Calculated properties

Formula, Space group, Case, Method, Remark, Result
zirconium silicate, "I41/amd, tetragonal", "substitutional La impurity at the Zr site, charge +1, spin 1, about C1 symmetry, nucleus: O with 1 Si at 1.65 Å and 1 Zr at 2.11 Å, with the most spin", PBEsol on HSE06 geometries, the defect's images may have set the spin's place, isotropic ¹⁷O hyperfine coupling a -16.0 MHz; axial ¹⁷O hyperfine coupling b (A∥ = a + 2b) -33.2 MHz; quadrupole coupling eQVzz/h of ¹⁷O -6.04 MHz; net spin on the atom (in its Voronoi cell) 0.424 electrons
gaseous SbHMe, -, name: hydrido(methyl)antimony, binary-encounter-Bethe (BEB) theory on G0W0 levels//ωB97X-D3(BJ), not checked against measurements, total electron-impact ionization cross section at 70 eV 8.80 Å²; total electron-impact ionization cross section at 100 eV 8.09 Å²; total electron-impact ionization cross section at 200 eV 5.93 Å²; total electron-impact ionization cross section at 500 eV 3.28 Å²; total electron-impact ionization cross section at 1000 eV 1.94 Å²
(110) facet of ZnF2, -, "ligand transfer F* + Zn(CH3)2 → CH3* + ZnF(CH3), which hands CH3 to a top Zn atom (originally bonded to 5 F), 1.65 nm^2 surface supercell", transition-state theory on RPBE//r2SCAN+rVV10, r2SCAN+rVV10 missed its lab check on barriers; the products lie above the transition state, "log10 of the rate of crossing the barrier in s⁻¹ (from the gas at 1 Torr, per free site, 250 °C) -3.4; log10 of the rate of crossing the barrier in s⁻¹ (from the gas at 1 Torr, per free site, 350 °C) -2.7"
trigonal lithium niobate, -, substitutional K impurity at the Li site, DD-RSH-CAM, this charge state isn't settled, "distance from the K atom to its nearest neighbour, O (charge -1) 2.33 Å; displacement of the K atom from the lattice site (charge -1) 0.51 Å"
the reaction Rh(PF3)2* → Rh(PF3)* + PF3* on Si-terminated MnP-type RhSi(011) (axes b < a < c) precovered with 12.6 Si per nm², -, 1.58 nm² cell, r2SCAN+rVV10//rev-vdW-DF2, "the same calculation in rev-vdW-DF2 missed its lab check on clean surfaces' barriers; the barrier may be too high, as the path starts above the reactants' lowest state; the search may have missed a lower arrangement of the layer", "activation barrier from the adsorbed reactant 0.58 eV; reverse activation barrier from the separately adsorbed products 0.72 eV; energy of the transition state less that on the clean surface, both relative to the gas -0.73 eV"
the aqueous cleavage of the Ge-H bond of Ge(GeH3)3-H (a cluster model of germanium) by NH2O⁻, -, "3 further explicit waters, etchant at 1 mol/L, direct path with no adduct", LC-ωPBE-D3(BJ)/SMD//B3LYP-D4, this method missed its lab check, "Gibbs energy of the reactant complex relative to the separated reactants (25 °C) 24.2 kJ/mol; Gibbs energy of the transition state relative to the separated reactants (Ge-O forms, Ge-H breaks and H transfer, 25 °C) 126.4 kJ/mol; Gibbs energy of the product complex relative to the separated reactants (25 °C) 46.0 kJ/mol"
monoclinic hafnium oxide, "P21/c, monoclinic", "pair made of a substitutional Sr impurity at the Hf site and an O vacancy defect, charge -1, spin 1/2, on the O site with 3 Hf at a mean 2.08 Å, about C1 symmetry, nucleus: Hf with 6 O at 2.05 to 2.18 Å, with the most spin", PBEsol on HSE06 geometries, -, net spin on the atom (in its Voronoi cell) 0.267 electrons
"Si(100)(2×1)-H, one H atop each dimer atom", -, "etch step (*Si)SiBr3 + Br(g) → *Si• + SiBr4(g) (Br• breaking the last Si-Si back bond; once the site has reacted with 2 HBr), 1.18 nm^2 surface supercell", RPBE//r2SCAN+rVV10, not checked against measurements; without the halogen atom's spin-orbit coupling, adsorption energy before reaction (negative if bound) -0.25 eV; reaction energy (from the separated reactants to the separated products) -2.59 eV
zinc-blende GaP, F-43m, "Mg on Ga's site next to a vacancy of P, charge -3, spin 1/2, about Cs symmetry, nucleus: P with 4 Ga at 2.36 to 2.38 Å, 6.27 Å from the atom with the most spin, mean of 2 alike", DD-PBE0 on HSE06 geometries, the isotropic part lacks core polarization, isotropic ³¹P hyperfine coupling a 38.7 MHz; axial ³¹P hyperfine coupling b (A∥ = a + 2b) 6.99 MHz
amorphous-phase Ga2O3, -, "Ga atom (bonded to 4 O; 3.32 Å from the defect) at an O vacancy (charge +2; the missing O was bonded to 3 Ga; nearest metals Ga at 1.7 Å, Ga at 2.0 Å, Ga at 2.8 Å, Ga at 3.3 Å and Ga at 3.3 Å)", LAK on r2SCAN geometries, such values missed their lab check; a learned potential made the glass; includes a lasting rearrangement of the glass, quadrupole coupling C_Q of ⁷¹Ga 11.5 MHz
amorphous As2Se3, -, "reaction As-Se + HF → As-F + H-Se of one molecule with one As-Se bond, at one 2.4 Å bond picked as typical, with the attacked As bonded to 3 Se, and the leaving Se to 2 As at an angle of 100° to the bond", r2SCAN on r2SCAN+rVV10 geometries, the same calculation in r2SCAN+rVV10 missed its lab check on reaction energies; a learned potential made the glass, "reaction energy (from the free gas and the empty glass, negative if favourable) 0.55 eV"
amorphous In-Zn-O with In:Zn = 2:1, -, "Zn atom (bonded to 4 O at 1.89 to 2.03 Å), quenched structure 7, no defects", DFT (r2SCAN), such values missed their lab check; a learned potential made the glass, quadrupole coupling C_Q of ⁶⁷Zn -17.5 MHz; field-gradient asymmetry η 0.29
zincblende indium phosphide, -, "pair made of a substitutional O impurity at the P site and a P-on-In antisite, charge +1, C3v symmetry, local vibrational mode: the 2nd highest of 7 found about its light atoms, 2-fold degenerate", RPBE at r2SCAN's lattice, further local modes may be missing, "harmonic wavenumber (64-site cell, one k-point) 383 cm-1"
wurtzite ZnO, P63mc, "Os on Zn's site, net spin 1 μB at charge +3 and 0 μB at charge +2", HSE06 + one-dimensional multiphonon theory, "from an extrapolated curve; other routes probably dominate; the repulsion is overstated; such values missed their lab check badly, and real capture can be far faster", direct multiphonon capture cross-section at 300 K (hole capture at charge +2) 2.4e-22 cm²; direct multiphonon capture cross-section at 150 K (hole capture at charge +2) 6.6e-24 cm²; direct multiphonon capture cross-section at 450 K (hole capture at charge +2) 1.2e-21 cm²; direct multiphonon capture coefficient at 300 K (hole capture at charge +2) 2.1e-15 cm³/s; activation energy of the capture cross-section near 300 K (hole capture at charge +2) 0.11 eV
magnesium oxide, "Fm-3m, cubic", "pair made of a substitutional Li impurity at the Mg site and a substitutional N impurity at the O site, charge +3, spin 1/2, about Cs symmetry, nucleus: Mg with 6 O at 1.97 to 2.15 Å and 1 N at 2.46 Å, 2.46 Å from the atom with the most spin", hybrid DFT (HSE06), the isotropic part lacks core polarization, isotropic ²⁵Mg hyperfine coupling a -1.82 MHz; axial ²⁵Mg hyperfine coupling b (A∥ = a + 2b) -0.38 MHz
copper dialuminide, "I4/mcm, tetragonal", "interstitial O paired with W substituting for Al, θ-type cell of 96 sites, r = 3.90 Å, zero common host neighbours, 4 Al around O", RPBE on rescaled r2SCAN geometries, "not checked against measurements; the interaction reaches far, so further shells and periodic images may matter", binding energy (positive if they attract) -0.093 eV
reaction Ru(acac)2(CO)2(g) + 2 SiH4(g) → Ru(s) + 2 SiH3OC(CH3)(CHC(CH3)(O))(g) + CHCOH(g) + 1/2 O2(g), -, acac: acetylacetonate, r2SCAN+rVV10//rev-vdW-DF2, "this method missed its lab check, putting depositions too far uphill", electronic reaction energy 3.94 eV; reaction free energy with each gas at 1 bar (200 °C) 3.40 eV; reaction free energy with each gas at 1 bar (300 °C) 3.27 eV; reaction free energy with each gas at 1 bar (400 °C) 3.13 eV
amorphous In-Zn-O with In:Zn = 1:2, -, "O atom (bonded to 2 In and 2 Zn at 2.04 to 2.13 Å), quenched structure 5, no defects", HSE06 on r2SCAN geometries, such values missed their lab check; a learned potential made the glass, quadrupole coupling C_Q of ¹⁷O -1.73 MHz
MoSi2, I4/mmm, Mo-Si divacancy, r2SCAN + transition-state theory with r2SCAN vibrations, "this method missed its lab check on diffusion in compounds; a lower path may exist; uses lower magnetic states in which it wasn't relaxed; an unusually large prefactor, for which the harmonic approximation is untested", log10 of the defect's own diffusion coefficient in cm²/s at 300 °C (in the basal plane) -36.0
breaking of the Si-N bond by OH⁻(aq) in SiN_x modeled as the cluster Si(OH)3-NH2, -, "2 additional explicit H₂O, etchant at 1 mol L⁻¹, associative reaction path", B3LYP-D4/C-PCM, this method missed its lab check; ωB97M-V's Si-N barriers are far below those from measured etch rates, Gibbs energy rise at 25 °C (between the two points that set ωB97M-V's barrier) 58.6 kJ/mol
"single Ir atom adsorbed at an A-type, square-microfaceted step of Al(111)", -, -, DFT (PBEsol), "the same calculation in r2SCAN+rVV10 missed its lab check on metal adatoms; the adatom is metastable, as it's lower once it enters or rearranges the surface", "adsorption energy at the step's foot, from the free atom (negative if bound) -9.177 eV"
amorphous Ga-Zn-O with Ga:Zn = 2:1, -, "Ga atom (bonded to 4 O; 3.68 Å from the defect) at an O vacancy (charge +2; the missing O was bonded to 3 Ga; nearest metals Ga at 2.5 Å, Ga at 3.3 Å, Zn at 3.3 Å, Zn at 3.4 Å and Ga at 3.5 Å)", LAK on r2SCAN geometries, "such values missed their lab check; a learned potential made the glass; includes a lasting rearrangement of the glass; the sign means little, as η is near 1", quadrupole coupling C_Q of ⁷¹Ga 19.8 MHz
V_O + H near the interface of a-HfO2 on a-Al2O3, -, at a depth of 1.9 Å in amorphous HfO2 from interface 1, HISS, one site in one model; the same calculation in HSE06 missed its lab check, transition level above valence band of amorphous HfO2 (+1/-1) 4.95 eV
a 4-atom Sb cluster on monolayer 1T-HfS2, -, unreacted with the surface, r2SCAN+rVV10, this method missed its lab check; the flat form isn't level, energy of the heaped or upright form less the flat-lying form -1.63 eV
bare Ir(111) surface, -, "ordered monolayer of the phosphonic acid C18H39O3P (R-PO(OH)2 → RPO3H* + ½ H2, R = octadecyl), surface density 3.93 molecules per nm², 1 in each cell", rev-vdW-DF2, this kind of calculation missed its lab check, "monolayer thickness (from the uncoated surface's top atom to the molecules', not counting H) 18.9 Å"
amorphous oxide with a metal composition of In:Ga:Zn = 2:1:1, -, "Ga atom (bonded to 5 O; 3.37 Å from the defect) at an O vacancy with one H 3.1 Å away (charge -1; as H on metal; the missing O was bonded to 1 Ga and 2 Zn; the metals nearest to the vacant site are Zn at 1.6 Å, Ga at 1.6 Å, Zn at 2.2 Å, Zn at 2.6 Å and In at 3.3 Å)", DFT (r2SCAN), "not checked against measurements; a learned potential made the glass; the structure isn't a minimum in HSE06; it may ionize in a larger cell; metals trap two of the electrons, and in HSE06 such forms are almost never as stable as charge +1; without the cell's charged background, about 0.2 eV higher per unit of positive charge; with the core hole its sign may differ", initial-state Ga 1s binding-energy shift (relative to its element's mean in the defect-free film) -0.42 eV; initial-state Ga 1s binding-energy shift (relative to the same atom without the defect) -0.03 eV
monoclinic ZrO2, P21/c, "Ti on Zr's site next to a vacancy of O, charge -1, spin 1/2, on the O site with 3 Zr at a mean 2.09 Å, about C1 symmetry, nucleus: Zr with 6 O at 2.04 to 2.29 Å, 3.36 Å from the atom with the most spin", PBEsol on HSE06 geometries, hardly checked against measurements for such a metal; the isotropic part is numerically unsure by about 3 MHz; the isotropic part lacks core polarization, isotropic ⁹¹Zr hyperfine coupling a 9.85 MHz
aqueous cleavage of the Si-O bond of Si(OH)3-OH by water (helped by H2PO4⁻), -, "3 additional explicit H₂O, etchant at 1 mol L⁻¹, associative reaction path", PBE0-D3(BJ)/SMD//B3LYP-D4, this method missed its lab check; the change with temperature is unreliable, "log10 of the Eyring rate per bond in s⁻¹ (80 °C, 1 mol/L of etchant) 2.9; log10 of the Eyring rate per bond in s⁻¹ (160 °C, 1 mol/L of etchant) 3.0"
InGaZnO4, P2/m, "Hf on In's site next to interstitial O, with its cations ordered, on the In site with 6 O neighbours at a mean 2.19 Å, net spin 1 μB at charge 0 and 0 μB at charge -1", DFT (r2SCAN), one charge is never the lowest (negative U); such values missed their lab check, "relaxation energy (charge 0, from the geometry of charge -1) 1.10 eV; Huang Rhys factor (charge 0, from the geometry of charge -1) 33; effective phonon energy (charge 0, along the 0/-1 configuration coordinate) 28 meV; relaxation energy (charge -1, from the geometry of charge 0) 1.33 eV; Huang Rhys factor (charge -1, from the geometry of charge 0) 41; effective phonon energy (charge -1, along the 0/-1 configuration coordinate) 28 meV"
bixbyite indium oxide, "Ia-3, cubic", "substitutional N impurity at the O site, N↑ − N↓ equivalent to 1 μB at q = 0 and 0 μB at q = -1", DD-r2SCAN, such values missed their lab check, "relaxation energy (charge 0, from the geometry of charge -1) 1.02 eV; Huang Rhys factor (charge 0, from the geometry of charge -1) 30; effective phonon energy (charge 0, along the 0/-1 configuration coordinate) 30 meV; relaxation energy (charge -1, from the geometry of charge 0) 1.20 eV; Huang Rhys factor (charge -1, from the geometry of charge 0) 29; effective phonon energy (charge -1, along the 0/-1 configuration coordinate) 38 meV"
near-interface oxygen vacancy in a-La2O3/a-HfO2, -, "2.3 Å into the amorphous HfO2 from interface 1, total charge +1, reaction: H in the O vacancy → the vacancy + H on a nearby anion", HSE06 + transition-state theory with a kT/h prefactor, one path at one site in one model; not checked against measurements, log10 of the zero-point-corrected forward rate per second (at 125 °C) -31.2; log10 of the zero-point-corrected forward rate per second (at 400 °C) -12.9
bare Au(111) surface, -, "ordered monolayer of the carboxylic acid C7HF5O2 (R-COOH → RCOO* + ½ H2, R = pentafluorophenyl), surface density 3.43 molecules per nm², 2 in each cell", r2SCAN+rVV10 on rev-vdW-DF2 geometries, this kind of calculation missed its lab check; such changes were mostly too negative; without the herringbone reconstruction, change in work function on coating 0.92 eV